DFT results

At the PBEsol level, ordered Sn1.25Si0.75Pb in P3m1, #156 (remark: without LO-TO splitting) shows an ω_max(Γ) of 308 cm^-1.
At the SOGGA level, CrC in Fm-3m, #225 (remark: without LO-TO splitting) shows an ω_max(Γ) of 500 cm^-1.
According to PET-OMat-S (machine-learned potential), NiPd2Ta in P4/mmm, #123 (remark: without LO-TO splitting) has an ω_max(Γ) of 210 cm^-1.
According to r²SCAN, VCdAg2Te4 in I-42m, #121 (-0.5% uniaxial strain along [001]) (remark: without LO-TO splitting) has an ω_max(Γ) of 262 cm^-1.
According to HSE06, Ba3OS2 in P-3m1, #164 (+2.4% uniaxial strain along [1-100]) (remark: without LO-TO splitting) has an ω_max(Γ) of 302 cm^-1.
At the PBEsol level, SrCs2F4 in I4/mmm, #139 (at 1 GPa) (remark: without LO-TO splitting) shows an ω_max(Γ) of 383 cm^-1.
At the r2SCAN+D3(BJ) level, RuO4 in C2/c, #15 (at 3 GPa) (remark: without LO-TO splitting) shows an ω_max(Γ) of 997 cm^-1.
According to HSE06, Pd3Pt4Si in I4/mmm, #139 (remark: without LO-TO splitting) has an ω_max(Γ) of 256 cm^-1.
At the r²SCAN level, LuY3B4 in Cm, #8 (-1.6% biaxial strain in the (001) plane) (remark: without LO-TO splitting) shows an ω_max(Γ) of 995 cm^-1.
According to PET-OMat-S (machine-learned potential), GaAlAu4Mg2Ca2 in C222, #21 (-3% biaxial strain in the (010) plane) (remark: without LO-TO splitting) has an ω_max(Γ) of 318 cm^-1.
At the r2SCAN+D3(BJ)-ATM level, Li2NaPBr6 in R-3, #148 (remark: without LO-TO splitting) shows an ω_max(Γ) of 341 cm^-1.
According to PBEsol, AgLaO3 in R-3c, #167 (on the lattice of LaCuO3) (remark: without LO-TO splitting) has an ω_max(Γ) of 795 cm^-1.